{"formula": "AuAl2", "sg": "Fm-3m", "case": "Br trapped at a vacancy of Al", "xc": "r2SCAN+rVV10 on rescaled r2SCAN geometries", "remark": "not checked against measurements; the lowest interstitial has a host atom off its site, which may take a high barrier to reach; in the undisturbed crystal it would dissolve less, bind to vacancies much more strongly and perhaps move faster", "base-10 logarithm of the number of vacancies per host atom needed to bind half of the bromine atoms at 100 °C": -35.2, "base-10 logarithm of the number of vacancies per host atom needed to bind half of the bromine atoms at 400 °C": -19.4, "base-10 logarithm of the number of vacancies per host atom needed to bind half of the bromine atoms at 800 °C": -12.0}
{"formula": "VSi₂ (vanadium disilicide)", "sg": "P6₂22, No. 180", "case": "bromine trapped by the silicon vacancy", "xc": "r2SCAN+rVV10 on rescaled r2SCAN geometries", "remark": "not checked against measurements; the lowest interstitial has a host atom off its site, which may take a high barrier to reach; in the undisturbed crystal it would dissolve less, bind to vacancies much more strongly and perhaps move faster", "base-10 logarithm of the number of vacancies per host atom needed to bind half of the bromine atoms at 100 °C": -92.6, "base-10 logarithm of the number of vacancies per host atom needed to bind half of the bromine atoms at 400 °C": -51.2, "base-10 logarithm of the number of vacancies per host atom needed to bind half of the bromine atoms at 800 °C": -32.1}